1. ordered Al0.75Ga0.25N [No. 221]: WC (remark: doubtful: it includes the strain energy of another functional's geometry) enthalpy of mixing ΔH_mix from the Fm-3m end members AlN and GaN 27.68 meV/atom
2. ZrO2 [Pnma], N substituting for O (3-fold site), 6.25% N: HSE06@PBE calculated largest energy gap near the Fermi level 2.910 eV, calculated energy gap between occupied and unoccupied states 2.378 eV, total magnetization of the cell 1 μ_B, largest atomic spin magnetic moment 0.261 μ_B; vs measured: undoped ZrO2 (phase not stated): band gap = 5.8 eV
3. (100) MgPbO2 surface [No. 129], 6.4 Å thick: PBEsol+D3(BJ) calculated band-gap energy 2.10 eV
4. In2GaAl3Te6, sheet: DFT (PBE) nearest-neighbor distance averaged over all atoms 2.662 angstrom, thickness excluding van der Waals radii 5.252 angstrom, lattice parameter a 7.278 angstrom, average distance between Ga and its 4 nearest neighbours 2.649 angstrom, average distance between In and its 4 nearest neighbours 2.808 angstrom